Task: estimate the harmonic transition-state theory on rev-vdW-DF2 result for CH₂N* → CH₂* + N* on Al/Rh-terminated RhAl(110) (remark: this method missed its lab check on barriers).
Answer: base-10 logarithm of the forward reaction rate constant in s⁻¹ at 200 °C -9.1, base-10 logarithm of the forward reaction rate constant in s⁻¹ at 300 °C -5.2, base-10 logarithm of the forward reaction rate constant in s⁻¹ at 400 °C -2.4 and common logarithm of the rate constant of the back reaction in s⁻¹ per site, at 300 °C and unit coverages 2.5

Task: estimate the LAK on r2SCAN geometries result for a Ga atom (neighbours O at 1.87, 1.94, 2.02 and 2.04 Å; H at 1.68 Å; nearest metal Ga at 3.02 Å; 1.68 Å from the defect) at an O vacancy holding one H (charge 0; as H on metal; the missing O was bonded to 3 Ga; nearest metals Ga at 1.5 Å, Ga at 1.8 Å, Ga at 2.1 Å, Ga at 3.2 Å and Ga at 3.7 Å) in amorphous Ga-Zn oxide (Ga:Zn = 5:1) (remark: a learned potential made the glass; this form is never the stable one in HSE06).
Answer: l = 0 component of the spin population in the atom's PAW augmentation sphere 0.022 electrons, atomic p spin population (PAW sphere) 0.034 electrons and d-projected spin population within the atomic PAW sphere 0.007 electrons